Computed values

Compound, Case, Theory, Remark, Result
"amorphous mixed oxide of indium, gallium and zinc in the atomic proportions 1:2:1", "O atom (bonded to 2 In and 1 Ga; 3.25 Å from the defect) at an O vacancy holding two H (charge 0; as two H on metals; the missing O was bonded to 3 In; nearest metals In at 2.1 Å, In at 2.1 Å, In at 2.1 Å, Ga at 3.2 Å and Zn at 3.7 Å)", LAK on r2SCAN geometries, such values missed their lab check; a learned potential made the glass, ¹⁷O quadrupolar coupling constant C_Q 4.38 MHz
gas-phase reaction HfH(OMe)3 → Hf(OMe)3 + H, -, ωB97M(2)//PBE0-D3(BJ), not checked against measurements, BDE at 298 K 332.9 kJ/mol
reaction Al(C2H5)(Cp)* → Al(C2H5)* + (Cp)* on Al/Co-terminated CoAl(110), -, harmonic transition-state theory on optB88-vdW//rev-vdW-DF2, the same calculation in rev-vdW-DF2 missed its lab check on barriers, "decadic logarithm of the forward rate coefficient in s⁻¹ at 200 °C 9.2; decadic logarithm of the forward rate coefficient in s⁻¹ at 300 °C 10.0; decadic logarithm of the forward rate coefficient in s⁻¹ at 400 °C 10.5; log10(k_rev/s⁻¹) at 300 °C, per site at unit coverages 10.5"
low-density amorphous InGaZnO4 (5.24 g/cm³), "Ga atom (bonded to 4 O; 2.98 Å from the defect) at interstitial H (charge +1; as a hydroxyl; nearest metals Ga at 2.5 Å, Zn at 2.7 Å, In at 2.9 Å, Ga at 3.0 Å and In at 3.0 Å)", HSE06 on r2SCAN geometries, such values missed their lab check; a learned potential made the glass, gallium-71 quadrupolar coupling C_Q -22.9 MHz
Sn⁺ + CF3 + 2e⁻ product channel in the electron ionization of gas-phase Sn(CF3), -, CCSD(T)//ωB97X-D3(BJ), not checked against measurements, minimum energy thermochemically required for the reaction at 0 K 9.43 eV
β-Si3N4 (0001) slab with 6.0 surface NH2 and 6.0 surface NH per square nanometer, "etch step (*N)2(*NH)Si(CF3) + H2O(g) → (*N)2Si(CF3)(OH) + *NH2 (H2O breaking the Si-N back bond (to *NH)), 1.50 nm² surface cell", rev-vdW-DF2//r2SCAN+rVV10, not checked against measurements, initial-state adsorption energy E_ads (negative values indicate binding) -0.43 eV; product energy with respect to the separated reactants 1.71 eV
V_O with 2 added F near the a-Al2O3/a-InGaZnO4 interface, "z = 2.0 Å into amorphous Al2O3, with z = 0 at interface 1", hybrid DFT (HSE06), one site in one model; a lower structure may be missing; not checked against measurements, "ΔE of the passivation reaction with F2 molecules as reference, E_F = midgap of a-InGaZnO4 (ΔE < 0 exothermic) -5.50 eV; energy of the passivation reaction with 2 HF that releases H2 (negative = exothermic), E_F at midgap of amorphous InGaZnO4 0.31 eV"
alpha-LaC2, r2SCAN-relaxed structure, LAK, -, G/A (ballistic) across (001) 0.700 ×10¹⁵ S/m²; G/A (ballistic) across (100) 0.551 ×10¹⁵ S/m²; G/A (ballistic) across (110) 0.515 ×10¹⁵ S/m²; G/A (ballistic) across (101) 0.594 ×10¹⁵ S/m²; G/A (ballistic) across (111) 0.548 ×10¹⁵ S/m²
low-k organosilicate glass (SiCOH) with a 2:3 CH3:Si ratio (Si27C18O45H54 supercell), "reaction Si-CH3 + H2 → Si-H + CH4 of one molecule with one Si-CH3 bond, attack at the Si of one SiO3C1 unit, 1.83 Å bond taken as typical, leaving C attached to 3 H and 1 Si at 109°, 110° and 113° to this bond", r2SCAN+rVV10, not checked against measurements; the glass is a bond-switching model, ΔE(free molecule + empty glass → pre-reaction complex) -0.09 eV
"amorphous mixed oxide of indium, gallium and zinc in the atomic proportions 4:1:1", "O atom (bonded to 2 In, 1 Ga and 1 Zn; 3.91 Å from the defect) at an O vacancy holding two H (charge +2; as one H on metal and a hydroxyl; the missing O was bonded to 3 In and 1 Zn; nearest metals Zn at 1.9 Å, In at 2.1 Å, In at 2.2 Å, In at 2.4 Å and In at 3.6 Å)", HSE06 on r2SCAN geometries, such values missed their lab check; a learned potential made the glass, ¹⁷O quadrupolar coupling constant C_Q 1.89 MHz
Cu self-adatom on Cu(111) with 25 at.% Al in the outermost layer, -, r2SCAN+rVV10, the added element's arrangement is assumed, "nearest Cu neighbor distance in the transition-state geometry of the most favorable hop 2.27 Å; transition-state height above the clean surface's topmost atom, for the lowest-barrier hop 1.71 Å; atoms-in-molecules (AIM) charge at the saddle point of the minimum-barrier hop -0.27 e; Hirshfeld spin moment (absolute value) of the diffusing adatom at the top of the lowest hopping barrier 0.00 Bohr magnetons"
bare iridium(111), "H2 adsorbed, 1.02 nm² supercell", r2SCAN+rVV10, -, shortest distance from the molecule's H to the surface's Ir 3.02 Å; adsorbate net charge from Bader analysis -0.01 e
gas-phase dissociation Ti(iPr)Cl3 → Ti(iPr)Cl2 + Cl, -, PBE0-D3(BJ)//ωB97X-D3(BJ), not checked against measurements, ΔE_diss(0 K) 4.22 eV
the reaction CH2NH* → CH2N* + H* on Si-terminated TiSi(210) (axes b < c < a), -, RPBE//rev-vdW-DF2, -, E_a from the adsorbed reactant 0.86 eV; transition-state energy referenced to the vapour-phase reactant 0.09 eV
dissociative electron capture by gaseous W(CF3)Cl5 to give W(CF3)Cl4 + Cl⁻, -, PBE0-D3(BJ)//ωB97X-D3(BJ), not checked against measurements, minimum energy thermochemically required for the reaction at 0 K -1.30 eV
perovskite SrTiO3, "(111) film clamped to the lattice of SrMoO3, space group Cc, pseudocubic axes a ≤ b ≤ c", r2SCAN+rVV10, "this method missed its lab check; functionals give different space groups; the cell is polar, so this may be a frozen ferroelectric's response; r2SCAN+rVV10 missed a lab check of how strain shifts anatase's soft mode; omits the quantum motion that keeps real SrTiO3 non-polar", ω_soft (E ∥ a) 45 cm^-1; soft-mode frequency along the b axis 44 cm^-1; frequency of the c-polarised soft phonon 44 cm^-1; soft-mode fraction of the ionic dielectric constant along a 0.14; soft-mode share of the b-axis lattice permittivity 0.32; fractional soft-mode contribution to ε_ion along c 0.33
hydrogenated amorphous Si network (H12Si108) in which 10% of the atoms are H, "one HF molecule, bottleneck of one simulation cell, 7-membered Si ring, centred 1.93 Å from the closest atom of the pristine glass, closest contact H···Si 1.87 Å", rev-vdW-DF2 on r2SCAN+rVV10 geometries, "not checked against measurements; a learned potential made the glass; for the intact gas, which may also react with the glass", energy barrier for permeation from the gas phase to the highest saddle point on the most favourable path through the glass 2.36 eV; energy barrier for diffusion along the easiest path through the glass (highest point minus lowest-energy site) 2.75 eV
Cl on O's site in amorphous In-Ga oxide (In:Ga = 1:2), "at an O site originally bonded to Ga at 1.87 Å, Ga at 1.88 Å, Ga at 2.04 Å, Fermi level at the conduction band minimum, against ½Cl2 and ½O2", HISS, a learned potential made the glass; not checked against measurements; one site in one model, "defect formation energy, q = +1 2.90 eV; defect formation energy, q = -1 3.84 eV"
bilayer of GaSe-type In2SSe (Se-In-In-S from the bottom) on InSe in AbbA BaaB stacking, "anion positions in capital letters, lowest plane first, strained to remove the lattice mismatch", rev-vdW-DF2, not checked against measurements, E_VBM − E_vac (top side) -6.142 eV; E_CBM − E_vac (top side) -5.120 eV
the gas-phase dissociation SOF3⁺ → SF3⁺ + O, -, ωB97M-V//ωB97X-D3(BJ), not checked against measurements, 0 K dissociation energy 3.55 eV
gas-phase DEA reaction YI3 + e⁻ → YI2⁻ + I, -, r2SCAN-D4//ωB97X-D3(BJ), not checked against measurements, minimum energy thermochemically required for the reaction at 0 K 2.52 eV
monoclinic HfO2, "C interstitial (C_{i}), net charge +2 e", DFT (r2SCAN), "such values missed their lab check, which had only other elements; the frozen core may make Hf's shifts 10 to 20% too large", "Hf 4f initial-state CLS (binding-energy scale, perfect-crystal reference) of one atom at a distance of 2.3 Å from the defect centre 0.10 eV; Hf 4f initial-state CLS (binding-energy scale, perfect-crystal reference) of one atom at a distance of 2.6 Å from the defect centre 0.81 eV; mean initial-state Hf 4f binding energy shift of 2 atoms at 2.9 Å from the defect centre, relative to the pristine crystal 0.59 eV; Hf 4f initial-state CLS (binding-energy scale, perfect-crystal reference) of one atom at a distance of 3.2 Å from the defect centre 0.63 eV; Hf 4f initial-state CLS (binding-energy scale, perfect-crystal reference) of one atom at a distance of 3.3 Å from the defect centre 0.69 eV"
polar orthorhombic (Pca21) HfO2 with Si on 6.25% of the cation sites, "clamped to the polar phase's (111) plane at 0% biaxial strain, in its own lowest orientation, one quasi-random Hf30Si2O64 cell", DFT-LDA, not checked against measurements, total energy relative to the ferroelectric orthorhombic (Pca2_1) film 0.0 meV per formula unit
Si, "Ag on a lattice site (Ag_{Si}), charge -1, spin 1, about C3v symmetry, nucleus: Si with 4 Si at 2.36 Å, 7.69 Å from the atom with the most spin, mean of 6 alike", PBEsol on HSE06 geometries, the ground state is unsure, local spin population from Voronoi analysis 0.016 electrons